DFT results

optB88-vdW//rev-vdW-DF2 run on Si2H6 adsorbed on Si-terminated NiSi2(111) precovered with 9.5 Cl per nm², 1.15 nm² cell (remark: the same calculation in rev-vdW-DF2 missed its lab check on clean surfaces; the surface itself rearranges) finished: surface binding energy of the adsorbate, E_b (negative if bound) = -0.38 eV, ΔE_ads relative to the clean surface (positive = weaker adsorption) = 0.06 eV
r2SCAN+rVV10//rev-vdW-DF2 run on Al(acac)(CH3)2 adsorbed on Pt(111), acac: acetylacetonate (remark: the same calculation in rev-vdW-DF2 missed its lab check; a bond is so stretched that an adsorbate may be little more than its pieces; some starts fell apart, so it may be short-lived) finished: surface binding energy of the adsorbate, E_b (negative if bound) = -2.32 eV, energy of formation from Al(s), CH₄(g), H₂O(g) and H₂(g) = 3.05 eV
rev-vdW-DF2//r2SCAN+rVV10 run on SiH3(NMe2) adsorbed on Ge(111), with one Cl on each top Ge atom, coverage 0.80 per nm², intact (remark: not checked against measurements) finished: adsorption energy, negative when adsorption is favourable = -0.38 eV
optB88-vdW//rev-vdW-DF2 run on SiH₃Cl* on Si-terminated tetragonal MoSi₂(112) with Br* preadsorbed at 6.5 nm⁻², 1.24 nm² cell (remark: the same calculation in rev-vdW-DF2 missed its lab check on clean surfaces; the surface itself rearranges; the layer has a lower arrangement that the search missed) finished: surface binding energy of the adsorbate, E_b (negative if bound) = -0.46 eV, ΔE_ads relative to the clean surface (positive = weaker adsorption) = -0.06 eV
RPBE run on O₂ on an otherwise clean Cu(110) surface, coverage 0.93 per nm², intact (remark: the same calculation in r2SCAN+rVV10 missed its lab check; at best metastable, as a reacted form is lower in r2SCAN+rVV10) finished: adsorption energy, negative when adsorption is favourable = -1.00 eV
r2SCAN+rVV10//rev-vdW-DF2 run on HCl* on CoSi₂(111) (Si-terminated) with 5.4 N per nm² pre-adsorbed, 1.12 nm² cell (remark: the same calculation in rev-vdW-DF2 missed its lab check on clean surfaces; the surface itself rearranges; the layer rearranges into a lower form than its reference; an adsorbed state may be short-lived; only a state on top of the layer, and a chemisorbed one may have been missed; may include a further rebuilding of the surface; the layer is metastable) finished: surface binding energy of the adsorbate, E_b (negative if bound) = -0.23 eV
rev-vdW-DF2 run on NH₃ adsorbed on the MeCp-precovered Ir(211) surface (1.6 MeCp/nm²), 1.82 nm² cell (remark: this method missed its lab check on clean surfaces) finished: surface binding energy of the adsorbate, E_b (negative if bound) = -1.18 eV
RPBE//rev-vdW-DF2 run on AlH3(N(CH3)3) adsorbed on Ru(0001) precovered with 1.3 hfac per nm², 1.59 nm² cell, hfac: hexafluoroacetylacetonate (remark: the same calculation in rev-vdW-DF2 missed its lab check on clean surfaces; it may split as it lands) finished: surface binding energy of the adsorbate, E_b (negative if bound) = -3.42 eV
r2SCAN+rVV10 run on Ta(NMe2)5 adsorbed on bare Cu2O(111), coverage 0.81 per nm², intact (remark: not checked against measurements) finished: adsorption energy, negative when adsorption is favourable = -2.44 eV
HSE06-D3//r2SCAN+rVV10 run on SiMe3(NHSiMe3) adsorbed on hydroxylated wurtzite ZnO(0001), with 5.6 bridging OH per nm², coverage 0.92 per nm², intact (remark: not checked against measurements; the slab has an unscreened polarization field; a bond of the surface opens) finished: adsorption energy, negative when adsorption is favourable = -1.12 eV
ωB97M-V//r2SCAN+rVV10 run on ClF₃ on the fully Si–Cl terminated Si(111) surface, coverage 0.87 per nm², intact (remark: not checked against measurements; at best metastable, as a reacted form is lower in r2SCAN+rVV10) finished: adsorption energy, negative when adsorption is favourable = -0.19 eV
r2SCAN+rVV10//rev-vdW-DF2 run on CO on I/Mo(110) at an I precoverage of 6.2 atoms/nm², 1.12 nm² cell (remark: the same calculation in rev-vdW-DF2 missed its lab check on clean surfaces) finished: surface binding energy of the adsorbate, E_b (negative if bound) = -1.85 eV, ΔE_ads relative to the clean surface (positive = weaker adsorption) = 0.32 eV
r2SCAN+rVV10//rev-vdW-DF2 run on F-precovered (15.4 atoms/nm²), Si-terminated C54-TiSi₂(111) with adsorbed SiH₃Cl, 1.36 nm² cell (remark: the same calculation in rev-vdW-DF2 missed its lab check on clean surfaces; the surface itself rearranges; the layer rearranges into a lower form than its reference; the layer has a lower arrangement that the search missed; may include a further rebuilding of the surface) finished: surface binding energy of the adsorbate, E_b (negative if bound) = -0.28 eV
RPBE//rev-vdW-DF2 run on Al(CH₃)₂Cl adsorbed on (110)-oriented, Al/Rh-terminated RhAl after prior adsorption of 5.9 Cl atoms per nm², 1.01 nm² cell (remark: the same calculation in rev-vdW-DF2 missed its lab check on clean surfaces; the layer rearranges into a higher form than its reference, and a lower one may exist; an adsorbed state may be short-lived) finished: surface binding energy of the adsorbate, E_b (negative if bound) = 0.69 eV, ΔE_ads relative to the clean surface (positive = weaker adsorption) = 1.25 eV
HSE06-D3//r2SCAN+rVV10 run on nitrogen atom adsorbed on the clean (100) facet of NiO, coverage 0.73 per nm² (remark: not checked against measurements; no Hubbard U; a bond of the surface opens) finished: adsorption energy, negative when adsorption is favourable = -2.04 eV, ΔE_ads relative to ½ N₂(g) = 2.87 eV
optB88-vdW//rev-vdW-DF2 run on H₂/Rh(100) adsorption system (remark: the same calculation in rev-vdW-DF2 missed its lab check; some starts fell apart, so it may be short-lived) finished: surface binding energy of the adsorbate, E_b (negative if bound) = -0.07 eV
HSE06-D3//r2SCAN+rVV10 run on hexafluorobutadiene adsorbed on bare MgO(100), coverage 0.71 per nm², intact (remark: not checked against measurements; at best metastable, as a reacted form is lower in r2SCAN+rVV10) finished: adsorption energy, negative when adsorption is favourable = -1.08 eV
r2SCAN+rVV10//rev-vdW-DF2 run on Al(C2H5)3 adsorbed on Al-terminated γ-TiAl(110) precovered with 8.8 Cl per nm², 1.37 nm² cell (remark: the same calculation in rev-vdW-DF2 missed its lab check on clean surfaces; the surface itself rearranges; the layer rearranges into a lower form than its reference; an adsorbed state may be short-lived; the search may have missed a lower arrangement of the layer; may include a further rebuilding of the surface; the layer is metastable; the slab's lower magnetic state isn't used) finished: surface binding energy of the adsorbate, E_b (negative if bound) = -0.71 eV
rev-vdW-DF2 run on Si₂Cl₆* on NbSi₂(101̄2) (Si-terminated) with 5.2 I per nm² pre-adsorbed, 1.53 nm² cell (remark: this method missed its lab check on clean surfaces) finished: surface binding energy of the adsorbate, E_b (negative if bound) = -0.58 eV, ΔE_ads relative to the clean surface (positive = weaker adsorption) = -0.06 eV
RPBE-D3//r2SCAN+rVV10 run on aniline adsorbed on fluorinated bixbyite In2O3(111), with 10.1 F per nm², coverage 0.56 per nm², intact (remark: not checked against measurements; one of several forms of this termination; a bond of the surface opens) finished: adsorption energy, negative when adsorption is favourable = -1.48 eV
RPBE-D3//r2SCAN+rVV10 run on Si₂H₆ on a fluorinated bixbyite Y₂O₃(111) slab with 3.1 F in bridging sites per nm², coverage 0.52 per nm², intact (remark: not checked against measurements) finished: adsorption energy, negative when adsorption is favourable = -0.32 eV
rev-vdW-DF2 run on SiH3CH3 adsorbed on Si-terminated TaSi2(10-12) precovered with 9.2 Cl per nm², 1.53 nm² cell (remark: this method missed its lab check on clean surfaces; the surface itself rearranges; the layer has a lower arrangement that the search missed; may include a further rebuilding of the surface; the layer is metastable) finished: surface binding energy of the adsorbate, E_b (negative if bound) = -0.26 eV
optB88-vdW//rev-vdW-DF2 run on TiCpCl3 adsorbed on Al-terminated Al3Ti(110) precovered with 7.1 CH3 per nm², 1.4 nm² cell (remark: the same calculation in rev-vdW-DF2 missed its lab check on clean surfaces; an adsorbed state may be short-lived; the layer has a lower arrangement that the search missed; the layer is metastable) finished: surface binding energy of the adsorbate, E_b (negative if bound) = -0.63 eV
rev-vdW-DF2//r2SCAN+rVV10 run on SiMe3Cl adsorbed on fluorinated α-Al2O3(1-102), with 8.2 terminal F and 8.2 bridging F per nm², coverage 0.82 per nm², intact (remark: not checked against measurements; the surface is metastable, as it has a lower form; a bond of the surface opens) finished: adsorption energy, negative when adsorption is favourable = -1.06 eV
r2SCAN+rVV10 run on NF₃ on β-Ga₂O₃(010) with a fluorinated surface of 2.9 terminal and 8.7 bridging F per nm², coverage 0.73 per nm², intact (remark: not checked against measurements; the surface is metastable, as it has a lower form) finished: adsorption energy, negative when adsorption is favourable = -0.55 eV
r2SCAN+rVV10 run on CF₂ adsorbed at the bare (100) facet of TiC, coverage 0.82 per nm², intact (remark: this method missed its lab check) finished: adsorption energy, negative when adsorption is favourable = -2.57 eV
RPBE-D3//r2SCAN+rVV10 run on NF₃ adsorbed at the bare (110) facet of InP, coverage 0.68 per nm², intact (remark: the same calculation in r2SCAN+rVV10 missed its lab check; at best metastable, as a reacted form is lower in r2SCAN+rVV10) finished: adsorption energy, negative when adsorption is favourable = -0.07 eV
ωB97M-V//r2SCAN+rVV10 run on O2 adsorbed on α-cristobalite SiO2(101) with 4.9 Cl per nm², coverage 0.61 per nm², intact (remark: not checked against measurements) finished: adsorption energy, negative when adsorption is favourable = -0.14 eV
rev-vdW-DF2//r2SCAN+rVV10 run on NH₂ on GaN(101̄0) (F on every top Ga, H on every top N, one each), coverage 1.01 per nm², intact (remark: not checked against measurements) finished: adsorption energy, negative when adsorption is favourable = -0.55 eV
HSE06-D3//r2SCAN+rVV10 run on SiH3(NMe2) adsorbed on hydroxylated tetragonal SrTiO3(001), SrO-ended, with 3.3 OH that bridge two Sr and 3.3 lattice OH per nm², coverage 0.83 per nm², intact (remark: not checked against measurements; the real surface's reconstruction is left out; the surface is metastable, as it has a lower form; a bond of the surface opens) finished: adsorption energy, negative when adsorption is favourable = -1.78 eV
rev-vdW-DF2 run on Si2Cl6 adsorbed on Si-terminated PtSi(011) (axes b < a < c) precovered with 3.8 PF3 per nm², 1.58 nm² cell (remark: this method missed its lab check on clean surfaces; the layer has a lower arrangement that the search missed) finished: surface binding energy of the adsorbate, E_b (negative if bound) = -0.46 eV, ΔE_ads relative to the clean surface (positive = weaker adsorption) = 0.04 eV
RPBE//rev-vdW-DF2 run on Al(CH3)2Cl adsorbed on Al-terminated RuAl(100) precovered with 1.9 dmbd per nm², 1.61 nm² cell, dmbd: 2,3-dimethylbutadiene (remark: the same calculation in rev-vdW-DF2 missed its lab check on clean surfaces) finished: surface binding energy of the adsorbate, E_b (negative if bound) = -0.04 eV